According to r2SCAN meta-GGA, an O atom (bonded to 4 Zn; 3.01 Å from the defect) at an O vacancy (charge +2; the missing O was bonded to 3 In and 1 Zn; nearest metals In at 2.2 Å, In at 2.4 Å, Zn at 2.5 Å, In at 2.5 Å and Zn at 3.1 Å) in amorphous-phase InGaZnO4 (remark: such values missed their lab check; a learned potential made the glass) has a quadrupole coupling C_Q of ¹⁷O of 3.27 MHz and a field-gradient asymmetry η of 0.41.